Simulation summary

Compound; System; Theory; Remark; ZPE contribution to E_coads of both molecules before reaction [eV]
α-quartz SiO2(10-10) with 7.6 vicinal silanols per nm²; etch step (*O)3Si(OH) + HF(g) + NH3(g) → (*O)3SiF + H2O(g) + NH3(g) (HF replacing OH, with NH3 as the proton's relay), 1.31 nm² surface cell; r2SCAN+rVV10; a proton is already shared or passed in the adsorbed state; 0.24